Relaxed structures from a DFT study of interstitial H near the interface of Al2O3 on In0.5Ga0.5As(110)

They can include metastable forms and reference structures, such as a clean host or a free molecule. Learned potentials proposed many of the starting structures, and made any amorphous part.

A periodic cell (Al60As54Ga30H5In24O90, charge -1), relaxed in HSE06:
263
Lattice="11.849 0 0 0 12.4576 0 0.4713 -0.3127 30.4117" pbc="T T T"
As 1.669 4.275 0.15
As 7.33 8.296 0.222
As 1.824 8.483 0.157
As 1.613 0.108 0.321
As 7.781 4.163 0.432
Ga 3.126 6.358 0.461
Ga 3.149 10.583 0.619
Ga 9.024 1.926 0.687
Ga 8.875 6.483 0.685
Ga 8.935 10.038 0.75
Ga 2.721 2.212 0.864
As 7.711 12.293 0.851
H 8.559 12.307 2.112
In 0.211 4.217 2.338
In 0.381 8.343 2.325
In 0.166 -0.012 2.465
In 6.089 4.219 2.509
As 10.481 6.322 2.544
In 6.025 8.326 2.516
As 10.48 2.111 2.639
As 4.453 2.162 2.617
As 4.447 6.243 2.585
As 10.478 10.303 2.636
In 5.826 12.423 2.744
As 4.36 10.328 2.774
As 1.715 -0.006 4.623
As 1.69 4.173 4.566
As 7.67 4.186 4.611
Ga 3.119 6.219 4.648
Ga 9.062 6.264 4.616
As 1.722 8.275 4.612
As 7.648 8.309 4.6
As 7.626 0.017 4.681
Ga 3.061 2.103 4.682
Ga 9.006 2.097 4.656
Ga 9.017 10.379 4.655
Ga 3.06 10.357 4.794
In 0.127 0.011 6.689
As 4.455 2.082 6.749
As 10.376 2.077 6.73
In 0.127 4.149 6.663
In 6.069 4.152 6.696
As 4.463 6.215 6.726
As 10.376 6.216 6.724
In 0.111 8.29 6.66
In 6.063 8.288 6.691
As 10.386 10.385 6.716
In 6.055 0.005 6.774
As 4.476 10.371 6.799
As 1.712 -0.01 8.786
As 7.651 -0.005 8.846
Ga 3.075 2.073 8.816
Ga 9.02 2.067 8.807
As 1.7 4.141 8.775
As 7.644 4.133 8.801
Ga 3.071 6.218 8.765
Ga 9.017 6.209 8.801
As 1.698 8.294 8.758
As 7.658 8.287 8.781
Ga 3.079 10.365 8.81
Ga 9.016 10.374 8.774
As 4.459 6.197 10.813
In 6.056 8.264 10.848
In 11.972 8.287 10.849
As 4.484 10.353 10.831
As 10.366 10.363 10.844
In 6.038 -0.002 10.912
In 11.975 -0.017 10.867
As 4.436 2.056 10.907
As 10.372 2.058 10.894
In 6.046 4.12 10.877
In 11.983 4.119 10.879
As 10.384 6.196 10.889
Ga 8.916 10.374 12.849
As 1.747 -0.066 12.938
As 1.761 4.112 12.948
Ga 3.108 6.196 12.864
As 1.75 8.28 12.904
Ga 3.158 10.345 12.884
As 7.584 0.008 13.02
Ga 3.11 2.021 13.016
Ga 8.978 2.052 12.956
As 7.599 4.13 12.996
Ga 8.998 6.19 12.953
As 7.612 8.248 12.955
In 11.845 -0.1 14.878
In 11.947 8.338 14.936
As 10.266 10.301 14.864
As 4.587 10.403 14.891
As 10.453 2.066 14.96
In 12.04 4.114 15.029
As 4.377 6.174 14.977
As 10.435 6.185 14.996
In 6.002 8.222 15.038
In 5.989 4.094 15.093
As 4.449 2.004 15.16
In 6.237 0.009 15.314
Ga 2.604 6.444 16.688
Ga 3.028 10.311 16.746
As 1.608 -0.098 16.924
Ga 8.92 10.275 16.932
Ga 2.793 2.023 17.028
As 7.89 3.864 16.958
Ga 9.011 6.041 17.003
As 1.384 8.485 17.143
As 7.566 8.076 17.168
Ga 9.546 1.825 17.258
As 1.477 4.246 17.32
As 7.815 0.001 17.446
H 3.98 10.437 18.011
H 7.116 3.999 18.251
O 3.57 6.604 18.329
O 10.314 9.96 18.294
O 10.774 2.785 18.454
O 3.377 1.422 18.904
O 9.947 5.515 18.856
O 10.459 0.44 19.063
O 4.958 4.023 19.139
Al 11.306 4.401 19.087
Al 10.966 11.306 19.222
Al 2.08 0.108 19.295
Al 3.771 5.245 19.401
Al 3.841 7.811 19.577
Al 7.018 8.412 19.617
O 5.138 8.993 19.578
Al 9.718 9.071 19.726
O 8.027 9.84 19.682
O 0.776 11.14 19.734
O 8.74 7.628 19.88
Al 11.146 1.782 19.961
Al 3.997 2.647 20.003
O 6.243 11.53 20.071
O 2.751 4.046 20.225
O 1.088 1.326 20.281
Al 8.975 5.992 20.255
O 2.275 8.324 20.344
Al 4.831 10.579 20.333
O 3.175 11.241 20.253
O 5.913 2.256 20.411
Al 6.215 3.972 20.396
O 0.685 5.666 20.399
O 7.323 5.343 20.533
O 4.503 6.462 20.514
Al 1.866 10.065 20.538
O 10.921 3.572 20.733
O 11.27 8.504 20.657
Al 6.287 0.634 20.774
O 10.049 10.693 20.768
Al 8.072 11.16 20.766
Al 0.764 7.354 20.896
O 8.018 0.483 21.118
O 6.667 7.908 21.385
Al 1.623 4.571 21.48
Al 5.915 6.276 21.597
O 10.648 1.166 21.695
O 3.521 2.113 21.684
Al 1.832 1.747 21.813
O 5.411 4.457 21.904
O 9.801 5.887 21.871
Al 11.168 9.903 21.973
O 5.199 0.369 22.078
O 4.948 10.147 22.103
Al 8.99 1.368 22.233
Al 10.189 4.154 22.244
O 1.175 9.916 22.155
O 7.734 10.441 22.389
O 1.108 3.165 22.522
Al 6.428 9.219 22.543
O 8.72 3.099 22.604
O 2.589 5.402 22.689
O 0.538 7.027 22.698
O 1.387 0.463 22.973
Al 4.792 1.924 23.011
Al 10.605 7.104 23.008
Al 11.438 0.384 23.065
O 5.171 6.534 23.16
O 10.409 8.833 23.175
Al 4.725 11.563 23.248
Al 4.278 4.979 23.319
O 11.025 11.198 23.284
O 8.927 0.395 23.706
O 11.104 4.341 23.725
Al 1.95 9.63 23.728
O 2.859 8.134 23.803
O 6.422 1.918 23.887
Al 1.931 6.572 23.903
Al 7.938 11.348 23.943
O 4.248 3.374 24.045
Al 7.569 3.247 24.112
O 4.054 0.692 24.166
O 6.108 8.687 24.165
O 3.185 10.859 24.154
O 6.24 11.648 24.169
Al 0.44 2.95 24.31
O 11.153 1.517 24.376
Al 4.493 7.596 24.365
Al 2.309 0.52 24.509
O 6.928 4.715 24.636
O 10.088 6.665 24.621
Al 10.705 10 24.589
O 3.541 5.965 24.871
O 0.672 9.637 24.906
O 8.866 10.246 24.93
O 2.035 2.201 24.954
Al 9.47 1.235 25.235
Al 5.964 0.595 25.294
O 8.796 2.876 25.349
Al 11.2 5.291 25.268
O 0.864 6.358 25.374
Al 3.667 2.746 25.583
O 7.711 0.426 25.943
O 12.06 3.798 25.865
Al 6.504 8.455 25.894
Al 3.31 11.031 26.015
O 2.011 -0.232 26.064
O 7.49 6.968 26.073
O 4.781 8.06 26.067
Al 9.239 6.992 26.154
O 4.999 1.774 26.335
Al 6.823 5.263 26.268
O 4.94 11.471 26.271
O 10.759 10.289 26.357
Al 3.74 5.562 26.604
O 2.951 3.944 26.73
O 10.16 5.608 26.758
O 2.502 9.677 26.799
Al 0.637 9.923 26.767
Al 8.97 10.068 26.757
O 10.056 1.381 26.883
O 7.134 9.79 26.856
O 5.328 5.352 27.024
Al 1.137 6.783 27.124
Al 8.96 3.021 27.153
Al 1.287 3.635 27.272
O 9.429 8.341 27.263
O 2.855 6.904 27.389
Al 3.699 8.492 27.449
O 7.701 4.273 27.474
O 12.122 8.246 27.572
Al 7.928 0.315 27.712
Al 5.769 10.704 27.652
O 0.922 1.944 27.848
Al 1.738 0.273 27.924
O 0.697 5.245 27.936
O 0.475 11.406 27.976
O 9.061 11.427 27.96
Al 4.959 1.161 28.081
O 3.411 0.454 28.195
Al 11.057 1.818 28.25
O 6.292 -0.155 28.26
O 8.018 1.963 28.268
O 10.378 3.474 28.309
O 4.801 9.456 28.292
Al 10.817 5.182 28.354
Al 10.635 8.232 28.608
Al 10.698 11.447 28.791
Al 6.925 3.289 28.853
O 5.411 2.526 29.022
O 10.476 6.59 29.338
O 10.657 0.671 29.497
O 10.551 9.781 29.487
H 4.711 5.934 29.76
H 4.929 10.728 30.296

A periodic cell (Al60As54Ga30H4In24O90), relaxed in r2SCAN:
262
Lattice="11.849 0 0 0 12.4576 0 0.4713 -0.3127 30.4117" pbc="T T T"
As 1.832 4.335 0.065
As 1.687 8.368 0.126
As 7.343 8.337 0.168
As 7.752 4.194 0.418
As 1.972 0.303 0.481
Ga 3.226 6.399 0.461
Ga 9.04 1.97 0.645
Ga 3.333 2.516 0.594
Ga 8.888 6.526 0.591
Ga 8.965 10.056 0.696
Ga 2.861 10.4 0.693
As 7.76 12.323 0.794
H 8.599 12.337 2.056
In 0.348 4.226 2.259
In 0.33 8.297 2.383
In 0.21 0.06 2.485
As 10.484 6.262 2.464
In 6.103 8.315 2.477
As 4.604 2.245 2.643
As 10.526 2.172 2.571
In 6.214 4.302 2.578
As 4.492 6.27 2.595
As 10.528 10.343 2.569
As 4.444 10.368 2.574
In 5.92 0.025 2.7
As 1.729 4.186 4.534
As 1.775 0.009 4.597
Ga 3.101 2.131 4.644
Ga 9.074 2.092 4.64
Ga 9.131 6.266 4.594
As 1.772 8.274 4.582
As 7.715 8.319 4.558
Ga 9.081 10.391 4.619
As 7.679 0.012 4.66
As 7.763 4.194 4.655
Ga 3.166 6.22 4.65
Ga 3.101 10.361 4.661
In 0.154 4.131 6.644
In 0.172 -0.017 6.685
As 10.414 2.047 6.716
As 4.477 2.063 6.71
In 6.105 4.127 6.71
As 4.502 6.196 6.711
As 10.423 6.216 6.695
In 0.164 8.288 6.653
In 6.11 8.272 6.658
As 4.499 10.35 6.699
As 10.418 10.368 6.686
In 6.084 -0.014 6.754
As 1.743 8.253 8.735
As 1.747 -0.058 8.773
As 7.67 -0.05 8.826
Ga 3.091 2.033 8.79
Ga 9.045 2.017 8.809
As 1.72 4.1 8.753
As 7.684 4.089 8.798
Ga 3.101 6.17 8.755
Ga 9.044 6.173 8.777
As 7.684 8.25 8.754
Ga 3.116 10.322 8.77
Ga 9.039 10.336 8.753
As 4.479 6.127 10.791
In 6.069 8.204 10.832
In 11.984 8.226 10.816
As 4.487 10.287 10.824
As 10.371 10.303 10.82
In 6.043 -0.066 10.899
In 11.995 -0.087 10.867
As 4.434 1.989 10.873
As 10.375 1.981 10.904
In 6.057 4.039 10.868
In 11.986 4.051 10.869
As 10.387 6.134 10.861
Ga 3.122 6.105 12.843
Ga 8.908 10.305 12.831
As 1.762 4.033 12.935
Ga 8.958 6.073 12.911
As 1.762 8.187 12.861
As 7.62 8.166 12.932
Ga 3.162 10.254 12.918
As 1.773 12.31 12.931
As 7.554 -0.09 13.023
Ga 8.981 1.941 12.996
Ga 3.115 1.95 12.998
As 7.588 4.012 12.988
In 11.824 8.159 14.779
As 10.272 10.223 14.819
As 10.353 6.019 14.939
In 11.898 12.252 14.905
As 10.466 1.938 15.001
In 12.033 4.005 15.032
As 4.374 6.082 14.955
In 6.021 8.12 15.037
As 4.507 10.247 15.014
As 4.452 1.924 15.136
In 6.008 4.012 15.125
In 6.186 -0.106 15.336
Ga 2.561 6.301 16.635
Ga 2.779 9.924 16.751
Ga 8.935 10.213 16.893
Ga 2.822 1.929 17.019
As 7.913 3.768 16.985
Ga 9.002 5.965 17.019
As 1.092 8.177 17.045
As 1.687 12.198 16.956
As 7.587 8.018 17.157
Ga 9.603 1.704 17.344
As 1.491 4.127 17.311
As 7.808 -0.095 17.424
O 3.545 6.61 18.241
H 3.512 9.481 18.167
H 7.115 3.899 18.265
O 10.335 9.976 18.268
O 10.785 2.814 18.474
O 9.956 5.519 18.846
O 3.388 1.433 18.917
O 10.465 0.476 19.001
O 4.959 4.062 19.141
Al 11.326 4.428 19.128
Al 10.981 11.33 19.197
Al 2.093 0.121 19.318
Al 3.79 5.319 19.394
Al 3.837 7.944 19.374
Al 7.044 8.425 19.612
O 5.246 9.034 19.558
Al 9.728 9.088 19.703
O 8.042 9.863 19.683
O 0.787 11.178 19.747
O 8.755 7.639 19.836
Al 11.135 1.813 19.976
Al 3.984 2.694 20.005
O 6.253 11.579 20.088
O 2.766 4.112 20.236
Al 8.976 6.008 20.246
O 3.224 11.221 20.2
O 1.078 1.369 20.263
O 2.257 8.341 20.271
Al 6.212 4.012 20.406
O 0.662 5.67 20.386
O 4.518 6.59 20.421
Al 4.884 10.571 20.363
O 5.888 2.295 20.466
O 7.329 5.363 20.509
Al 1.884 10.078 20.529
O 11.241 8.511 20.643
O 10.062 10.744 20.74
Al 6.262 0.67 20.822
O 10.904 3.587 20.762
Al 8.082 11.2 20.757
Al 0.763 7.381 20.854
O 8.003 0.528 21.13
O 6.738 7.914 21.39
Al 1.64 4.621 21.505
Al 5.867 6.351 21.567
O 10.608 1.183 21.688
O 3.503 2.133 21.684
Al 1.808 1.788 21.81
O 5.391 4.543 21.901
O 9.801 5.911 21.868
Al 11.152 9.929 21.957
O 5.163 0.387 22.124
O 1.138 9.899 22.116
O 5.025 10.115 22.1
Al 8.959 1.412 22.258
Al 10.174 4.181 22.268
O 7.764 10.477 22.395
O 8.688 3.144 22.642
O 1.127 3.214 22.551
Al 6.499 9.207 22.551
O 2.604 5.474 22.703
O 0.542 7.059 22.673
O 1.331 0.504 22.921
Al 4.755 1.96 23.028
Al 10.608 7.143 22.981
Al 11.413 0.41 23.06
O 5.137 6.632 23.139
O 10.385 8.866 23.167
Al 4.733 11.522 23.22
Al 4.29 5.045 23.35
O 10.999 11.225 23.275
O 8.872 0.435 23.736
Al 1.961 9.734 23.69
O 11.09 4.321 23.753
O 3.084 11.09 23.753
O 6.393 1.962 23.903
Al 1.928 6.657 23.891
O 2.868 8.228 23.854
O 4.191 3.417 24.044
Al 7.92 11.368 23.957
Al 7.518 3.305 24.137
O 6.168 8.703 24.187
O 6.211 11.638 24.206
O 4.101 0.814 24.329
Al 0.458 2.905 24.344
Al 2.34 0.285 24.418
O 11.093 1.536 24.382
Al 4.5 7.675 24.402
O 10.102 6.681 24.596
Al 10.722 10.033 24.585
O 6.814 4.743 24.701
O 3.587 6.04 24.899
O 0.67 9.629 24.872
O 8.868 10.263 24.948
O 1.984 2.032 24.981
Al 9.447 1.287 25.243
Al 5.894 0.629 25.277
Al 11.208 5.289 25.257
O 8.727 2.917 25.393
O 0.878 6.354 25.361
Al 3.605 2.639 25.52
O 12.063 3.777 25.898
Al 6.546 8.481 25.9
O 1.78 11.91 25.87
O 7.63 0.441 25.983
O 7.495 6.981 26.12
Al 9.252 7.028 26.115
O 4.808 8.197 26.132
Al 6.758 5.305 26.337
O 4.882 11.503 26.35
O 10.811 10.516 26.354
O 4.998 1.817 26.452
Al 3.716 5.575 26.611
Al 0.757 10.319 26.611
O 2.953 3.926 26.689
O 10.127 5.617 26.733
Al 9.005 10.138 26.75
Al 3.21 11.427 26.778
O 9.977 1.424 26.925
O 7.147 9.807 26.898
O 2.499 9.823 27.047
O 5.287 5.441 27.149
Al 1.138 6.858 27.095
Al 8.849 3.049 27.198
O 9.48 8.417 27.184
Al 1.307 3.684 27.294
O 2.862 6.968 27.388
O 7.57 4.263 27.549
O 12.137 8.295 27.54
Al 3.698 8.581 27.505
Al 7.859 0.326 27.731
Al 5.793 10.684 27.657
O 0.691 5.292 27.931
O 3.261 0.308 28.003
O 9.02 11.469 27.992
Al 4.905 1.077 28.083
O 0.914 2.055 28.058
O 0.485 11.591 28.139
Al 11.008 1.904 28.24
O 7.878 1.968 28.31
O 10.289 3.532 28.333
Al 10.802 5.229 28.316
O 6.236 -0.179 28.355
Al 10.692 8.293 28.535
O 4.721 9.611 28.486
Al 1.598 0.443 28.658
Al 10.658 11.505 28.786
Al 6.782 3.263 28.924
O 5.24 2.368 29.252
O 10.46 6.644 29.301
O 10.666 0.751 29.519
O 10.551 9.824 29.458
H 4.824 6.111 29.781
